First-principles data

| Crystal | Symmetry | Case | Functional | Remark | top zone-centre optical mode [cm^-1] |
|---|---|---|---|---|---|
| Mo$_{2}$SSe$_{2}$Te | P3m1 | +1% (0001) biaxial strain | PBE+D3(BJ) | without LO-TO splitting | 413 |
| AgAl | Pmmn | -1.2% biaxial strain in the (010) plane | PET-MAD-S 1.6 (machine-learned potential) | without LO-TO splitting | 275 |